crystal & space group & system & theory & result \\
\hline
Pb$_{2}$CdO$_{2}$Cl$_{2}$ & #12 & - & HSE06 hybrid DFT & theoretical bandgap energy 3.35 eV \\
Sc$_{3}$Ni$_{2}$ & #2 & (100) slab, nonmagnetic calculation & r2SCAN meta-GGA & E$_{vac}$ − E$_{F}$ 3.41 eV \\
ZnScGaO4 & P21/m & - & r2SCAN meta-GGA & average volume per atom 11.4 Å^3/atom \\
Cs$_{2}$GeCl$_{6}$ & #225 & - & r²SCANh & theoretical bandgap energy 3.47 eV \\
La8InBi5 & I-4 & - & r2SCAN meta-GGA & density 7.75 g/cc; E$_{compound}$ − E$_{competing}$ phases 26 meV atom⁻¹; atomisation energy per atom 4.26 eV atom⁻¹; electronic density of states at the Fermi level N(E$_{F}$) 0.74 per eV per atom \\
n = 3 Ruddlesden-Popper Ca$_{4}$Ti$_{3}$O$_{10}$ & - & - & r²SCAN+U (on a learned potential's structures, which DFT didn't relax again where its forces were small, with any size correction from that potential's own relaxations) & copper interstitial migration energy along the most favorable pathway 0.311 eV \\
Mn3Pd7 & C2/m & (30-1) surface & r2SCAN meta-GGA & E$_{vac}$ − E$_{F}$ 4.58 eV \\
Ba$_{2}$Pt$_{4}$Ge$_{5}$ & #63 & (110) slab & r2SCAN meta-GGA & E$_{ad}$ (intact CH$_{4}$, r2SCAN) -0.14 eV \\
HoPt$_{2}$Si & #62 & - & r2SCAN meta-GGA & average volume per atom 17.2 Å^3/atom \\
K$_{3}$Mg$_{2}$Cl$_{7}$ & #139 & - & HSE06 hybrid DFT & theoretical bandgap energy 6.22 eV \\
YVB$_{4}$ & #55 & - & r²SCAN+rVV10 & net magnetization 0.00 Bohr magnetons per atom \\
AgZn$_{2}$BO$_{4}$ & #121 & - & HSE06 hybrid DFT & average volume per atom 10.5 Å^3/atom \\